DFT results

1. Ga–Ru pair (neutral atoms, isolated), lowest-lying state found, unrestricted orbitals: scalar-relativistic r2SCAN expectation value of S² (0.7 Å apart) 0.75, expectation value of S² (0.8 Å apart) 0.75, expectation value of S² (0.9 Å apart) 0.76, expectation value of S² (1 Å apart) 0.76, expectation value of S² (1.1 Å apart) 0.76, expectation value of S² (1.2 Å apart) 0.75
2. Sn–Hf pair (neutral atoms, isolated), lowest-lying state found, unrestricted orbitals: scalar-relativistic r2SCAN expectation value of S² (1.5 Å apart) 2.02, expectation value of S² (1.6 Å apart) 0.71, expectation value of S² (1.8 Å apart) 0.32, expectation value of S² (2 Å apart) 0.00, expectation value of S² (2.2 Å apart) 0.00, expectation value of S² (2.4 Å apart) 0.00
3. an isolated pair of neutral Ca and Mn atoms, lowest electronic state found, spin-unrestricted: scalar-relativistic r2SCAN expectation value of S² (1.8 Å apart) 4.07, expectation value of S² (2 Å apart) 4.43, expectation value of S² (2.2 Å apart) 4.83, expectation value of S² (2.4 Å apart) 9.11, expectation value of S² (2.6 Å apart) 9.23, expectation value of S² (2.8 Å apart) 9.32
4. an isolated pair of neutral Fe and Br atoms, lowest electronic state found, spin-unrestricted: scalar-relativistic r2SCAN expectation value of S² (2 Å apart) 3.87
5. Ge–Ta pair (neutral atoms, isolated), lowest-lying state found, unrestricted orbitals: scalar-relativistic r2SCAN expectation value of S² (1.4 Å apart) 3.76, expectation value of S² (1.5 Å apart) 3.76, expectation value of S² (1.6 Å apart) 3.77, expectation value of S² (1.8 Å apart) 3.78, expectation value of S² (2 Å apart) 3.82, expectation value of S² (2.2 Å apart) 3.81
6. B–Au pair (neutral atoms, isolated), lowest-lying state found, unrestricted orbitals: scalar-relativistic r2SCAN expectation value of S² (0.2 Å apart) 2.01, expectation value of S² (0.25 Å apart) 2.01, expectation value of S² (0.3 Å apart) 2.01, expectation value of S² (0.35 Å apart) 2.02, expectation value of S² (0.4 Å apart) 2.02, expectation value of S² (0.45 Å apart) 2.02
7. an isolated pair of neutral Ge and Mo atoms, lowest electronic state found, spin-unrestricted: scalar-relativistic r2SCAN expectation value of S² (1.3 Å apart) 6.02, expectation value of S² (1.4 Å apart) 6.02, expectation value of S² (1.5 Å apart) 6.03, expectation value of S² (1.6 Å apart) 6.04, expectation value of S² (1.8 Å apart) 6.09, expectation value of S² (2 Å apart) 6.24
8. an isolated pair of neutral P and Pb atoms, lowest electronic state found, spin-unrestricted: scalar-relativistic r2SCAN expectation value of S² (2.2 Å apart) 0.76
9. an isolated pair of neutral Nb and Au atoms, lowest electronic state found, spin-unrestricted: scalar-relativistic r2SCAN expectation value of S² (0.8 Å apart) 6.03, expectation value of S² (0.9 Å apart) 6.03, expectation value of S² (1 Å apart) 6.02, expectation value of S² (1.1 Å apart) 6.02, expectation value of S² (1.2 Å apart) 6.02, expectation value of S² (1.3 Å apart) 6.01
10. Mo–Os pair (neutral atoms, isolated), lowest-lying state found, unrestricted orbitals: scalar-relativistic r2SCAN expectation value of S² (0.35 Å apart) 1.00, expectation value of S² (0.4 Å apart) 0.65, expectation value of S² (0.45 Å apart) 6.01, expectation value of S² (0.5 Å apart) 6.00, expectation value of S² (0.6 Å apart) 6.00, expectation value of S² (0.7 Å apart) 6.00
11. an isolated pair of neutral Ti atoms, lowest electronic state found, spin-unrestricted: scalar-relativistic r2SCAN expectation value of S² (0.2 Å apart) 0.00, expectation value of S² (0.25 Å apart) 0.00, expectation value of S² (0.3 Å apart) 0.00, expectation value of S² (0.35 Å apart) 0.00, expectation value of S² (0.4 Å apart) 0.00, expectation value of S² (0.45 Å apart) 0.00
12. Br–I pair (neutral atoms, isolated), lowest-lying state found, unrestricted orbitals: scalar-relativistic r2SCAN expectation value of S² (1.3 Å apart) 0.00, expectation value of S² (1.4 Å apart) 0.00, expectation value of S² (1.5 Å apart) 0.00, expectation value of S² (1.6 Å apart) 0.00, expectation value of S² (1.8 Å apart) 0.00, expectation value of S² (2 Å apart) 0.00